Computed values

orthorhombic AuYRbTe3 [Cmcm, no. 63] by r2SCAN+rVV10 -> reflectance (450 nm) 28 %, reflectance (550 nm) 20 %, reflectance (633 nm) 16 %, reflectance (650 nm) 15 %
monoclinic Ga5InAg6 [C2/m, no. 12] by r²SCAN -> reflectance (450 nm) 80 %, reflectance (550 nm) 81 %, reflectance (633 nm) 81 %, reflectance (650 nm) 81 %
monoclinic InSr2TeO6 [P21/c, no. 14] by r²SCAN -> reflectance (450 nm) 8 %, reflectance (550 nm) 9 %, reflectance (633 nm) 11 %, reflectance (650 nm) 12 %
orthorhombic Al5Pd3Sr2 [Ibam, no. 72] by r²SCAN -> reflectance (450 nm) 45 %, reflectance (550 nm) 62 %, reflectance (633 nm) 70 %, reflectance (650 nm) 71 %
TiNiRhCu [Pmmm] by r²SCAN -> reflectance (450 nm) 65 %, reflectance (550 nm) 69 %, reflectance (633 nm) 67 %, reflectance (650 nm) 66 %
tetragonal PtTi3N [I4/mcm, no. 140] by r²SCAN -> reflectance (450 nm) 49 %, reflectance (550 nm) 48 %, reflectance (633 nm) 53 %, reflectance (650 nm) 54 %
monoclinic Y3Se4 [C2/m, no. 12] by r2SCAN+rVV10 -> reflectance (450 nm) 21 %, reflectance (550 nm) 15 %, reflectance (633 nm) 11 %, reflectance (650 nm) 10 %
monoclinic CuPd6Sr2Si [C2/m, no. 12] by r²SCAN -> reflectance (450 nm) 54 %, reflectance (550 nm) 54 %, reflectance (633 nm) 54 %, reflectance (650 nm) 54 %
orthorhombic AuLaSi2 [Cmcm, no. 63] by r²SCAN -> reflectance (450 nm) 49 %, reflectance (550 nm) 50 %, reflectance (633 nm) 56 %, reflectance (650 nm) 56 %
orthorhombic GaMoTi3 [Cmcm, no. 63] by r²SCAN -> reflectance (450 nm) 56 %, reflectance (550 nm) 58 %, reflectance (633 nm) 59 %, reflectance (650 nm) 60 %
tetragonal FeMn2GeN [P4/mmm, no. 123] by r²SCAN -> reflectance (450 nm) 49 %, reflectance (550 nm) 52 %, reflectance (633 nm) 54 %, reflectance (650 nm) 55 %
trigonal In2PtRh3La2 [P3m1, no. 156] by r²SCAN -> reflectance (450 nm) 51 %, reflectance (550 nm) 54 %, reflectance (633 nm) 54 %, reflectance (650 nm) 54 %
YPt5Sb [P4/mmm] by r²SCAN -> reflectance (450 nm) 61 %, reflectance (550 nm) 67 %, reflectance (633 nm) 62 %, reflectance (650 nm) 62 %
SrCaZn2In2 [P-3m1] by r²SCAN -> reflectance (450 nm) 45 %, reflectance (550 nm) 63 %, reflectance (633 nm) 64 %, reflectance (650 nm) 64 %
tetragonal ZnCoSr2N [P4/mmm, no. 123] by r²SCAN -> reflectance (450 nm) 43 %, reflectance (550 nm) 38 %, reflectance (633 nm) 40 %, reflectance (650 nm) 40 %
tetragonal RuLaBN [P4/nmm, no. 129] by r²SCAN -> reflectance (450 nm) 42 %, reflectance (550 nm) 48 %, reflectance (633 nm) 58 %, reflectance (650 nm) 59 %
tetragonal AgPt5As [P4/mmm, no. 123] by r²SCAN -> reflectance (450 nm) 57 %, reflectance (550 nm) 66 %, reflectance (633 nm) 70 %, reflectance (650 nm) 71 %
rhombohedral AlHf6N [R-3, no. 148] by r²SCAN -> reflectance (450 nm) 45 %, reflectance (550 nm) 51 %, reflectance (633 nm) 54 %, reflectance (650 nm) 54 %
trigonal ZrHfP2 [P-3m1, no. 164] by r²SCAN -> reflectance (450 nm) 41 %, reflectance (550 nm) 52 %, reflectance (633 nm) 54 %, reflectance (650 nm) 54 %
monoclinic Y6GeC2Se3 [C2/m, no. 12] by r²SCAN -> reflectance (450 nm) 28 %, reflectance (550 nm) 33 %, reflectance (633 nm) 34 %, reflectance (650 nm) 34 %
hexagonal Zn3Pt2IrY3 [P-62m, no. 189] by r²SCAN -> reflectance (450 nm) 46 %, reflectance (550 nm) 49 %, reflectance (633 nm) 62 %, reflectance (650 nm) 64 %
monoclinic Pt6PdTa2 [C2/m, no. 12] by r²SCAN -> reflectance (450 nm) 55 %, reflectance (550 nm) 57 %, reflectance (633 nm) 60 %, reflectance (650 nm) 60 %
monoclinic Y4AsPS2 [P2/m, no. 10] by r²SCAN -> reflectance (450 nm) 24 %, reflectance (550 nm) 16 %, reflectance (633 nm) 4 %, reflectance (650 nm) 3 %
tetragonal GaNi3Ca2Ge4 [P-4m2, no. 115] by r²SCAN -> reflectance (450 nm) 39 %, reflectance (550 nm) 48 %, reflectance (633 nm) 49 %, reflectance (650 nm) 49 %
PdCu3N [Pm-3m] by r²SCAN -> reflectance (450 nm) 50 %, reflectance (550 nm) 49 %, reflectance (633 nm) 46 %, reflectance (650 nm) 45 %
tetragonal Pd4La2Ge3Si [P-4m2, no. 115] by r²SCAN -> reflectance (450 nm) 42 %, reflectance (550 nm) 47 %, reflectance (633 nm) 53 %, reflectance (650 nm) 55 %
tetragonal In4Mg5 [I4/mmm, no. 139] by r²SCAN -> reflectance (450 nm) 89 %, reflectance (550 nm) 88 %, reflectance (633 nm) 87 %, reflectance (650 nm) 86 %
YCuSn [P63mc] by r²SCAN -> reflectance (450 nm) 47 %, reflectance (550 nm) 57 %, reflectance (633 nm) 60 %, reflectance (650 nm) 59 %
tetragonal RuMoHf2 [P4/mmm, no. 123] by r²SCAN -> reflectance (450 nm) 44 %, reflectance (550 nm) 53 %, reflectance (633 nm) 59 %, reflectance (650 nm) 58 %
orthorhombic GaZn5Ir6 [Immm, no. 71] by r²SCAN -> reflectance (450 nm) 45 %, reflectance (550 nm) 39 %, reflectance (633 nm) 36 %, reflectance (650 nm) 41 %
orthorhombic Zn9Ca3Ge2 [Immm, no. 71] by r²SCAN -> reflectance (450 nm) 59 %, reflectance (550 nm) 66 %, reflectance (633 nm) 66 %, reflectance (650 nm) 66 %
orthorhombic Ta2AuS4 [Imm2, no. 44] by r²SCAN -> reflectance (450 nm) 29 %, reflectance (550 nm) 27 %, reflectance (633 nm) 31 %, reflectance (650 nm) 32 %